Q: What does DFT (r2SCAN) give for Mn2Fe3NiAs2 [Amm2]?
A: The theoretical E<sub>g</sub> is 0.0 eV.

Task: estimate the DFT (r2SCAN) result for AuRb<sub>2</sub>Sb [Cmcm].
Answer: V/N 38 Å³/atom